Formula; Symmetry; Case; measured; Method; Remark; Result
AlCrS4Zn; Imma; -; -; PBEsol+U; -; largest local magnetic moment (spin contribution) 3.196 Bohr magnetons
Ge8Si3Sn; Pm; neutral point defect Si_Ge (site 8 of 8), 24-atom host supercell, chemical potentials taken from the elemental phases; -; AM05; doubtful: it includes the strain energy of another functional's geometry; E_f 0.01 eV
Sr3AsSb; Pmmn; -; -; MN12-SX; -; "computed largest gap near EF 1.505 eV; computed energy separation between the highest filled and lowest empty states 1.505 eV"
S5Se3Sn2Zr2; P3m1; point defect As_S (site 4 of 5), substitution level 1/20; -; optB86b-vdW; doubtful: it includes the strain energy of another functional's geometry; energy of substitution 2.71 eV
AlGa7S2Se6; P3m1; neutral point defect V_Ga (site 4 of 7), 48-atom host supercell, chemical potentials taken from the elemental phases; -; r²SCAN+rVV10; -; E_f 3.02 eV
BaF12Sn2Sr; R-3m; -; -; hybrid DFT (HSE06); -; "photon energy at which the absorption coefficient reaches 10 μm⁻¹ 8.417 eV; reflectance (589 nm) 3.284 %; RI at 589 nm 1.443; optical extinction coefficient at a wavelength of 589 nm 0.000; RI at 193 nm 1.537; optical extinction coefficient at a wavelength of 193 nm 0.000"
Pd2PtGe2; Cmc21; (010) surface, 20.4 Å film; -; DFT (r2SCAN); -; E_surf 0.99 J m-2
Ca2IrRh3; R-3m; neutral Rh vacancy, 24-atom cell, from the pure elements; -; hybrid DFT (HSE06); doubtful: it includes the strain energy of another functional's geometry; E_f 1.67 eV
Rh2W; Fmmm; -; -; PET-MAD-S 1.6 (machine-learned potential); -; mean atomic volume 14.4 Å³/atom
ZB InP; -; point defect Sc_In, substitution level 1/16; undoped InP (F-43m): band gap 1.35 eV (300 K); hybrid DFT (HSE06); -; "computed largest gap near EF 1.656 eV; computed energy separation between the highest filled and lowest empty states 1.656 eV"
La2P3Pd4(100) surface; I-4m2; 6.2 Å thick film; -; hybrid DFT (HSE06); -; computed Eg 0.00 eV
L12 AuCu3; Pm-3m; Li substituting for Au, 1 in 8; -; DFT (r2SCAN); -; "cell length a 3.723 Å; average bond length at the dopant site (12 nearest neighbors) 2.589 Å; relative change in volume per atom -1.125 %"
S3SeSnZr; Cm; -; -; DFT (LDA); -; density of states within about 0.2 eV of the Fermi energy 0.201 states/eV per atom
Ba3Ir2O9Sc; P-3m1; -; -; hybrid DFT (HSE06); -; largest local magnetic moment (spin contribution) 0.882 Bohr magnetons
CrMoN5W3; P3m1; -; -; SG4; -; density of states within about 0.4 eV of the Fermi energy 0.622 states/eV per atom
scheelite SrWO4; I41/a; Lu substituting for Sr, 10% Lu; -; DFT (PBEsol); doubtful: differences from other cells or methods may come from unequal k-meshes, smearings or other settings; largest local magnetic moment (spin contribution) 0.067 Bohr magnetons